Computed values

* W$_{3}$CoB$_{3}$ (Cmcm): r2SCAN net magnetic moment μ 0.0 μB/atom
* LiPdBi$_{2}$ (P-3m1): r2SCAN+rVV10 net magnetic moment μ 0.0 μB/atom
* HoCoSi (Pnma): revTPSS (remark: 4f moments left out) net magnetic moment μ 0.0 μB/atom
* Sr$_{4}$Cu$_{2}$O$_{7}$ (C2/m): r2SCAN+U (remark: the magnetic order is undecided) net magnetic moment μ 0.0 μB/atom
* Tb$_{3}$Pt$_{2}$In$_{3}$ (P-62m): r2SCAN (remark: 4f moments left out) net magnetic moment μ 0.0 μB/atom
* Sc$_{4}$PtTe (P2$_{1}$/m): r2SCAN (remark: the magnetic order is undecided) net magnetic moment μ 0.1 μB/atom
* TbTi4N6 (#12): r2SCAN (remark: 4f moments left out) net magnetic moment μ 0.0 μB/atom
* Sc$_{6}$Mg$_{2}$O (Fm-3m): r2SCAN+rVV10 (remark: the magnetic order is undecided) net magnetic moment μ 0.1 μB/atom
* BaV$_{2}$O$_{6}$ (C222): HSEsol net magnetic moment μ 0.0 μB/atom
* SmCoC2 (Cc): r2SCAN+rVV10 (remark: 4f moments left out; the magnetic order is undecided) net magnetic moment μ 0.0 μB/atom
* BaGaAlTe$_{4}$ (P4/nbm): r2SCAN+rVV10 net magnetic moment μ 0.0 μB/atom
* ordered Sr$_{0.75}$Ca$_{0.25}$O (Cmmm): r2SCAN net magnetic moment μ 0.0 μB/atom
* Ti$_{15}$OsS$_{32}$ (Cm): r2SCAN net magnetic moment μ 0.0 μB/atom
* Zr$_{3}$ZnN (Cmcm): r2SCAN net magnetic moment μ 0.0 μB/atom
* CaBi$_{3}$O$_{6}$ (R-3): r2SCAN+rVV10 net magnetic moment μ 0.0 μB/atom
* Ca$_{16}$Al$_{24}$Cr$_{3}$MoO$_{64}$ (I-4): r2SCAN net magnetic moment μ 0.0 μB/atom
* TiSn$_{2}$S$_{4}$ (Pbam): r2SCAN+rVV10 net magnetic moment μ 0.0 μB/atom
* BiNbO$_{4}$ (Cmc2$_{1}$): HSE06 net magnetic moment μ 0.0 μB/atom
* Mn$_{5}$Ga$_{2}$Sn (I4/mmm): r2SCAN (remark: the magnetic order is undecided) net magnetic moment μ 0.0 μB/atom
* Pb23CdO24 (Amm2): HSE06+D3 net magnetic moment μ 0.0 μB/atom
* Ce5Ge3C (P63/mcm): r2SCAN net magnetic moment μ 0.4 μB/atom
* MgSeO$_{3}$ (Pnma): r2SCAN net magnetic moment μ 0.0 μB/atom
* Y3Au7Si4 (C2/m): r2SCAN net magnetic moment μ 0.0 μB/atom
* Li2CuGa3 (C2/c): r2SCAN net magnetic moment μ 0.0 μB/atom